First-principles data

r2SCAN+rVV10 predicts that C6H8FeN8O2S2 (C2/c) has a Fe local moment of 3.44 μB.

r2SCAN+U gives Mg30ZnMnO32 (P4/mmm) a Mn local moment of 4.19 μB.

r2SCAN predicts that CrRuTi₂ (P4/mmm) has a Ti local moment of -0.30 μB, a Cr local moment of 2.17 μB and a Ru local moment of 0.15 μB.

r2SCAN+rVV10 gives C₁₃H₁₀CuN₂O₆ (P1̄) a Cu local moment of 0.66 μB.

r2SCAN predicts that Cs2NpO2F4 (C2/m) has a Np local moment of 0.81 μB and an O local moment of -0.03 μB.

r2SCAN+rVV10 gives TiNb2Se4S2 (R3m) a Ti local moment of -0.05 μB.

r2SCAN+U gives Gd₆NpO₁₂ (R3̄) a Np local moment of 1.07 μB.

r2SCAN+rVV10 predicts that Cs2GaNpBr6 (C2/m) has a Np local moment of 3.75 μB.

r2SCAN+rVV10 gives Mn₂SbSe₆Tl₃ (C2/m) a Mn local moment of 4.15 μB.

r2SCAN gives Au₂Rh₂V (I4/mmm) a V local moment of 0.82 μB and a Rh local moment of -0.04 μB.

r2SCAN+rVV10 gives S₄Se₂TaW₂ (P3m1) a Ta local moment of 0.36 μB.

r2SCAN+U gives Cs₂F₆KMn (I4/mmm) a Mn local moment of 3.31 μB.

r2SCAN+U predicts that Ba₂Bi₂CaCuF₁₄ (C2/c) has a Cu local moment of 0.80 μB.

r2SCAN predicts that Fe₉Hf₂La (R3̄m) has a La local moment of -0.30 μB and a Hf local moment of -0.65 μB.

r2SCAN+U predicts that Ba4NiTc2O12 (R-3m) has a Ni local moment of 1.72 μB.

r2SCAN predicts that Ca3Ce2PaP6 (C2/m) has a Ce local moment of 0.57 μB.

r2SCAN predicts that Co₈Hf₂ScTa (R3m) has a Sc local moment of -0.27 μB and a Ta local moment of -0.32 μB.

r2SCAN predicts that GdMgPd (P6̄2m) has a Gd local moment of 7.19 μB.

r2SCAN+U predicts that NpO₆RhRu (P3̄1c) has a Rh local moment of -0.03 μB, a Np local moment of 1.22 μB, a Ru local moment of -0.71 μB and an O local moment of -0.08 μB.

r2SCAN predicts that Co₄HfMn (F4̄3m) has a Hf local moment of -0.33 μB, a Mn local moment of 3.76 μB and a Co local moment of 1.71 μB.

r2SCAN gives PdPt₄Rh₃ (I4/mmm) a Pd local moment of 0.31 μB and a Pt local moment of 0.36 μB.

r2SCAN+rVV10 predicts that CeK₂ScSe₄ (P2/m) has a Ce local moment of 1.00 μB.

r2SCAN gives Fe2Pd3Pt4 (C2/m) a Fe local moment of 3.52 μB.

r2SCAN gives Nb₃Si₂Ti₃ (R32) a Ti local moment of 0.21 μB.